Calculated properties

* ThCu₂Ge₂ (No. 129): PET-MAD-S 1.6 (machine-learned potential) V/N 17.5 Å³ per atom
* BaSc₂HfO₆ (No. 123): PBEsol V/N 12.7 Å³ per atom
* ordered Zr₀.₅Ti₂.₅CN (No. 5): GFN1-xTB (tight binding) lowest zone-centre optic mode frequency (negative when imaginary) 134.2 cm-1
* Al₅B₂P₇ (No. 160): PBEsol m_e* 0.35 m_e
* Na₆BiSbO₈ (No. 3): PBEsol E_form -1.59 eV atom⁻¹
* EuSnN₂ (No. 156): PBEsol average Fermi velocity 0.879 10⁵ m/s, maximum site-projected spin moment 6.330 Bohr magnetons
* FePtPd2 (Fm-3m), at 6 GPa: PBEsol V/N 13.9 Å³ per atom
* PtPdCo₂Si₄ (No. 6): PET-OMat-S (machine-learned potential) E_form -0.58 eV atom⁻¹